First-principles data

Compound	Functional	Energy per unit interface area [J m-2]
CrP2 contact to ZnO (0001)	r²SCAN	1.45
WIr contact to ZnO (000-1)	r²SCAN	2.48
MoIr3 contact to F-terminated diamond (001)	r²SCAN	-0.97
ErPt3 on Ge(001)	r²SCAN	0.11